First-principles data

bare bixbyite In2O3(111) surface, reaction In* + HfCl4(g) → [1 Hf in In's place, with 1 Cl adsorbed]* + InCl3(g) at a top In atom (originally bonded to 5 O), A = 1.78 nm² per surface cell
functional: HSE06-D3(BJ)//r²SCAN+rVV10
remark: not checked against measurements
reaction energy for the conversion step: -2.31 eV